DFT results

## Zn₃Mg₂Sb₄O₁₅ (P3c1)
r2SCAN results
density ρ: 6.20 g/cm3
energy above the lowest-energy combination of other phases: 84 meV/atom
atomization energy per atom: 4.32 eV atom⁻¹

## dipotassium disilicate (P2₁/c)
r2SCAN results
density ρ: 2.43 g/cm3
energy above the lowest-energy combination of other phases: 17 meV/atom
atomization energy per atom: 5.53 eV atom⁻¹
observed: K2Si2O5 (phase not stated): density 2.456 g/cm³ (298 K)

## Os₃Mn₂Si (Immm), no spin
r2SCAN results
density ρ: 15.59 g/cm3
atomization energy per atom: 5.68 eV atom⁻¹
density of states at the Fermi level: 1.503 per eV per atom

## NiLiSb (F4̄3m)
r2SCAN+rVV10 results
density ρ: 6.24 g/cm3
energy above the lowest-energy combination of other phases: 99 meV/atom
atomization energy per atom: 3.45 eV atom⁻¹
density of states at the Fermi level: 0.53 per eV per atom

## Nb₂CSe₂ (P6₃mc)
r2SCAN+rVV10 results
density ρ: 6.82 g/cm3
energy above the lowest-energy combination of other phases: -47 meV/atom
atomization energy per atom: 6.26 eV atom⁻¹
density of states at the Fermi level: 0.03 per eV per atom

## In₂SeS₂ (I4₁md)
r2SCAN+rVV10 results
density ρ: 4.10 g/cm3
energy above the lowest-energy combination of other phases: 70 meV/atom
atomization energy per atom: 3.50 eV atom⁻¹

## NiB₄ (R3̄m)
r2SCAN results
density ρ: 4.65 g/cm3
energy above the lowest-energy combination of other phases: 65 meV/atom
atomization energy per atom: 5.92 eV atom⁻¹
density of states at the Fermi level: 0.16 per eV per atom

## MnNi₂₇O₂₈ (C2/m)
r2SCAN+U results
density ρ: 6.72 g/cm3
energy above the lowest-energy combination of other phases: 2 meV/atom